First-principles data

Within mTASK, PoSe2 (C2/m) (remark: doubtful) is found to have a directionally averaged hole effective mass (harmonic mean) of 0.256 mₑ.
Within r2SCAN, Cd2SnSe3S (#8) (+3.6% uniaxial strain along [001]) is found to have a directionally averaged hole effective mass (harmonic mean) of 0.482 mₑ, a strain-induced change in total energy of 4.294 meV atom⁻¹ and a tension-positive uniaxial stress of 1.425 GPa.
Within r2SCAN, V2OH2F2 (C2/c) (remark: doubtful) is found to have a directionally averaged hole effective mass (harmonic mean) of 3.815 mₑ.
Within HSE06, PbIn2SnO6 (#148) (at 6 GPa) (remark: doubtful: two programs disagree under PBEsol) is found to have a directionally averaged hole effective mass (harmonic mean) of 1.376 mₑ.